DFT results

PBE run on CGe11 (P3m1) finished: unit-cell edge length a = 3.940 Å, unit-cell edge length c = 19.54 Å
PBE run on Cr2O7V2 (C2/m) finished: unit-cell edge length a = 6.025 Å, unit cell dimension b = 8.699 Å, unit-cell edge length c = 5.061 Å